DFT results

Calculations on a single interstitial W atom in a-Al₃O₃N (EF at midgap) with DFT-r2SCAN (remark: not checked against measurements; a learned potential made the glass; a higher charge may be more stable) yield a most stable charge state of 3 e.
Calculations on the O-transfer step from adsorbed CCHCH₂CHCCHCO to the Pt(111) surface, CCHCH₂CHCCHCO* → CCHCH₂CHCCHC* + O* with r2SCAN+rVV10//rev-vdW-DF2 (remark: the same calculation in rev-vdW-DF2 missed its lab check) yield a forward activation barrier from the adsorbed reactant of 2.72 eV.
With r2SCAN+rVV10, we obtain for a Si atom (in SiH2; bonded to 2 H, and to 3 Cu of the surface) of the adsorbed product of the step SiH3* → SiH2* + H* (earlier: SiH4 dissociates at its bond to H) on clean (111) surface of copper (surface coverage 1.14 nm⁻²) (remark: the product may have lower forms) a smallest bond length d(Si–H) of 1.49 Å, a maximum bond distance r_max(Si–H) of 1.61 Å, a shortest Si–Cu bond length to the surface of 2.26 Å, a longest Si–Cu bond length to the surface of 2.31 Å and a vertical offset Δz from the highest non-H atom of the pre-adsorption surface of 1.7 Å.
With r2SCAN+rVV10, we obtain for an isolated Re atom on suspended graphene with a 555-777 reconstructed double vacancy (at the first-order saddle point of the penetration path) a perpendicular distance from the mid-plane of the sheet of 0.16 Å, an atoms-in-molecules (AIM) charge on Re of 1.47 e, a Hirshfeld magnetic moment of Re of 1.23 μB, a total magnetic moment of 1 μB, a minimum Re–C separation of 1.91 Å and a sheet deformation energy of 8.95 eV.
With DFT-HSE06, we obtain for oxygen interstitial defect in a-Ga-Zn-O, Ga/Zn = 1/1 (at a site where it rests at charge 0 as a peroxide ion, with O bonded to Zn at 1.96 Å, Zn at 2.07 Å, and O bonded to Zn at 2.03 Å, Zn at 2.16 Å, Zn at 2.19 Å, Zn at 2.42 Å, Fermi level at the conduction band minimum, against ½O2) (remark: a learned potential made the glass; not checked against measurements, and a related check on crystals missed; a single hole may be bound too weakly; one site in one model; may include the glass's own relaxation; a lower form of another sort isn't counted) a formation energy at charge -1 of -0.18 eV.
With DD-PBE0 on HSE06 geometries, we obtain for the complex formed by a substitutional Ta impurity at the Sn site and a Sn monovacancy in cassiterite (tin dioxide) (charge -2, spin 1/2, about C1 symmetry, nucleus: O with 3 Sn at 2.07 to 2.08 Å, 2.63 Å from the atom with the most spin) a ¹⁷O hyperfine coupling (Axx + Ayy + Azz)/3 of -12.4 MHz, an anisotropic ¹⁷O hyperfine coupling constant b (A∥ = a + 2b) of -11.3 MHz, a ¹⁷O quadrupole coupling constant of 5.86 MHz and a net unpaired spin inside the atomic Voronoi polyhedron of 0.060 electrons.
With HSE06 ΔSCF on r2SCAN geometries, we obtain for the complex formed by a substitutional C impurity at the As site and a substitutional O impurity at the As site in AlAs (aluminum arsenide) (charge 0, atom: Al with 1 C at 1.94 Å and 2 As at 2.45 Å, 1.9 Å from the defect) (remark: such values missed their lab check, which had only other elements; one k-point can split like atoms by about 0.3 eV) an Al 2p binding energy shift with respect to the pristine bulk of 0.59 eV.
With harmonic transition-state theory on optB88-vdW//rev-vdW-DF2, we obtain for the reaction MoF6* → MoF5* + F* on Si-terminated tetragonal MoSi2(112) precovered with 6.5 CH3 per nm² (1.24 nm² cell) (remark: the same calculation in rev-vdW-DF2 missed its lab check on clean surfaces' barriers; the surface itself rearranges; the layer rearranges into a higher form than its reference, and a lower one may exist; the layer has a lower arrangement that the search missed; the saddle has no imaginary mode on a rigid slab; may include a further rebuilding of the surface; the saddle is mainly another motion than the bond's breaking; may be too fast, as any rise to the separated fragments isn't counted) a 200 °C forward rate constant, log10(k/s⁻¹) of 6.9, a 300 °C forward rate constant, log10(k/s⁻¹) of 7.8 and a 400 °C forward rate constant, log10(k/s⁻¹) of 8.5.